DFT results

tetragonal Ti2ReIr2CoAl2 (P-4m2) / PBEsol+SOC / density of states within about 0.2 eV of the Fermi energy: 0.314 states/eV per atom / highest spin moment of any atom: 0.183 μ_B / largest magnitude of the atomic orbital moment μ_L: 0.004 μ_B
hexagonal BaGe3O4 (P-62c), in the BaSn3O4 lattice / WC / average electron effective mass: 0.39 m_0
Au8Zn2Ga (C2/m) / HISS / density of states within about 0.4 eV of the Fermi energy: 0.228 states/eV per atom
hexagonal ordered Si0.5Sn0.5 (P63mc) / r²SCAN / G_Hill: 42.41 GPa / polycrystalline Young's modulus (Hill): 104.1 GPa / elastic stiffness coefficient c11: 126.8 GPa / elastic stiffness coefficient c12: 37.84 GPa / elastic stiffness coefficient c13: 24.48 GPa